DFT results

CsRb2Ag2GaS4 [P21/c] / r2SCAN+rVV10 / E_f -1.0 eV/atom
Ti-Nb-Cd compound Ti2NbCd3 [Amm2, No. 38] / r²SCAN / E_f 0.0 eV/atom
Mn6TeO12 [R-3], (0001) surface / r²SCAN / VBM depth below vacuum 7.0 eV
Zn8Si18O41(BO3)2 [C2] / r²SCAN / magnetization M 0.0 μB per atom
BaNd2MnSeS4 [C2/m, No. 12] / HSE / HSE06 birefringence at 193 nm 0.066 / 193 nm refractive index calculated with the HSE06 hybrid functional 2.26
CuCmO2 [R-3m, No. 166], temperature: 300, grain: 50 / r2SCAN+U / four-phonon contribution to the total scattering rate of heat-carrying phonons at 300 K (BTE, r2SCAN+U) 17.0 % / mean free path at which the normalized cumulative κph reaches 0.5 at 300 K in r²SCAN+U BTE calculations 13.6 nm / fraction of bulk lattice thermal conductivity retained at a grain size of 50 nm (300 K, r2SCAN+U) 67 %
Ti2Te [P4/nmm] / r2SCAN+D4 / volume per atom 22 A^3/atom
MgZn4InAlO8 [R3m, No. 160] / HSE / calculated lowest direct bandgap 2.84 eV
Pr-Y-Ga compound Pr8YGa [P4/mmm, No. 123] / GGA-PBEsol / incompressibility 39 GPa
V2Mo [P-3m1], (12-31) surface / r²SCAN / work function Φ 4.0 eV
D1a WNi4 / phonons alone in r2SCAN, at 300 K / electron mean free path λ at 300 K (r2SCAN) 5.2 nm
Bi2Ge4Te5Se2 [Cm, No. 8] / r2SCAN+D4 / ρ 6.57 g/cm3 / energy above the convex hull of competing phases 43 meV/atom